First-principles data

SrTiO3 (amorphous), reaction Sr-O + H2 → Sr-H + H-O of one molecule with one Sr-O bond, at one 2.47 Å bond picked for a low product, with the attacked Sr bonded to 8 O, and the leaving O to 1 Ti and 2 Sr at angles of 102° and 117° to the bond, with the molecule beside it, before it reacts
functional: r2SCAN+rVV10
remark: a learned potential made the glass; other bonds change too
distance from the attacked Sr to the leaving O: 2.42 Å
distance from the attacked Sr to the molecule's attacking H: 2.44 Å
distance from the molecule's attacking H to the transferred H: 0.77 Å
distance from the leaving O to the transferred H: 2.86 Å